First-principles data

Crystal & Space group & Theory & Result \\
\hline
La4CoIn & C2/m & r²SCAN & electrons per atom (filled shells, In 5s) 1.2; band centre from the Fermi level (filled shells, In 5s) -5.20 eV; electrons per atom (filled shells, In 5p) 2.2; band centre from the Fermi level (filled shells, In 5p) -1.17 eV \\
C$_{8}$H$_{18}$N$_{12}$ & #2 & r²SCAN+rVV10 & electrons per atom (filled shells, C 2p) 2.6; band centre from the valence band top (filled shells, C 2p) -5.82 eV; electrons per atom (filled shells, H 1s) 0.6; band centre from the valence band top (filled shells, H 1s) -6.20 eV; electrons per atom (filled shells, N 2p) 3.4; band centre from the valence band top (filled shells, N 2p) -4.81 eV \\
MnTi$_{2}$O$_{4}$ & #88 & r²SCAN+U & electrons per atom (filled shells, Mn 3d) 5.2; band centre from the valence band top (filled shells, Mn 3d) -3.95 eV; electrons per atom (filled shells, Ti 3d) 2.1; band centre from the valence band top (filled shells, Ti 3d) -3.47 eV; electrons per atom (filled shells, O 2p) 5.1; band centre from the valence band top (filled shells, O 2p) -5.27 eV \\
CoNi$_{5}$Rh$_{4}$ & #12 & r²SCAN & electrons per atom (filled shells, Co 3d) 7.6; band centre from the Fermi level (filled shells, Co 3d) -3.05 eV; electrons per atom (filled shells, Ni 3d) 8.7; band centre from the Fermi level (filled shells, Ni 3d) -2.25 eV; electrons per atom (filled shells, Rh 4d) 8.3; band centre from the Fermi level (filled shells, Rh 4d) -3.06 eV \\
Mn2NiRh9 & P4/mmm & r²SCAN & electrons per atom (filled shells, Mn 3d) 5.5; band centre from the Fermi level (filled shells, Mn 3d) -2.80 eV; electrons per atom (filled shells, Ni 3d) 8.7; band centre from the Fermi level (filled shells, Ni 3d) -2.30 eV; electrons per atom (filled shells, Rh 4d) 8.2; band centre from the Fermi level (filled shells, Rh 4d) -2.87 eV \\
Pd$_{2}$Pt$_{9}$Cu & #123 & r²SCAN & electrons per atom (filled shells, Pd 4d) 9.2; band centre from the Fermi level (filled shells, Pd 4d) -2.81 eV; electrons per atom (filled shells, Pt 5d) 8.9; band centre from the Fermi level (filled shells, Pt 5d) -3.33 eV; electrons per atom (filled shells, Cu 3d) 9.7; band centre from the Fermi level (filled shells, Cu 3d) -2.16 eV \\
Cr$_{19}$S$_{30}$ & #2 & r²SCAN & electrons per atom (filled shells, Cr 3d) 4.7; band centre from the Fermi level (filled shells, Cr 3d) -2.30 eV; electrons per atom (filled shells, S 3p) 4.6; band centre from the Fermi level (filled shells, S 3p) -3.07 eV \\
RbTl2BSe3 & P21/m & r²SCAN+rVV10 & electrons per atom (filled shells, Se 4p) 4.5; band centre from the valence band top (filled shells, Se 4p) -2.25 eV \\
YScIn2Te4 & P2/m & r²SCAN+rVV10 & electrons per atom (filled shells, Te 5s) 1.7; band centre from the Fermi level (filled shells, Te 5s) -11.96 eV; electrons per atom (filled shells, Te 5p) 4.6; band centre from the Fermi level (filled shells, Te 5p) -3.51 eV \\
Zr$_{2}$RuPdSb$_{2}$ & #122 & r²SCAN & electrons per atom (filled shells, Sb 5s) 1.5; band centre from the valence band top (filled shells, Sb 5s) -9.90 eV; electrons per atom (filled shells, Sb 5p) 3.6; band centre from the valence band top (filled shells, Sb 5p) -3.22 eV \\
Cu$_{2}$ScCrO$_{4}$ & #164 & r²SCAN+U & electrons per atom (filled shells, O 2p) 5.1; band centre from the valence band top (filled shells, O 2p) -4.54 eV \\
La$_{3}$Mg & #139 & r²SCAN & electrons per atom (filled shells, La 5d) 2.5; band centre from the Fermi level (filled shells, La 5d) -0.87 eV; electrons per atom (filled shells, La 4f) 0.1; band centre from the Fermi level (filled shells, La 4f) -0.58 eV \\
TaPd$_{4}$Au$_{3}$ & #12 & r²SCAN & electrons per atom (filled shells, Ta 5d) 3.7; band centre from the Fermi level (filled shells, Ta 5d) -3.43 eV; electrons per atom (filled shells, Pd 4d) 9.3; band centre from the Fermi level (filled shells, Pd 4d) -3.02 eV; electrons per atom (filled shells, Au 5d) 9.7; band centre from the Fermi level (filled shells, Au 5d) -4.68 eV \\
Sc$_{3}$Hf$_{2}$Cu$_{3}$ & #71 & r²SCAN & electrons per atom (filled shells, Sc 3d) 1.9; band centre from the Fermi level (filled shells, Sc 3d) -1.78 eV; electrons per atom (filled shells, Hf 5d) 3.2; band centre from the Fermi level (filled shells, Hf 5d) -1.71 eV; electrons per atom (filled shells, Cu 3d) 9.7; band centre from the Fermi level (filled shells, Cu 3d) -3.36 eV \\
Zr$_{8}$In & #139 & r²SCAN & electrons per atom (filled shells, Zr 4d) 3.1; band centre from the Fermi level (filled shells, Zr 4d) -1.34 eV; electrons per atom (filled shells, In 5s) 1.2; band centre from the Fermi level (filled shells, In 5s) -6.09 eV; electrons per atom (filled shells, In 5p) 2.6; band centre from the Fermi level (filled shells, In 5p) -2.15 eV \\
K$_{4}$RaU$_{3}$O$_{12}$ & #166 & r²SCAN & electrons per atom (filled shells, K 3p) 6.0; band centre from the valence band top (filled shells, K 3p) -12.14 eV; electrons per atom (filled shells, U 6d) 1.8; band centre from the valence band top (filled shells, U 6d) -3.10 eV; electrons per atom (filled shells, U 5f) 2.5; band centre from the valence band top (filled shells, U 5f) -1.80 eV \\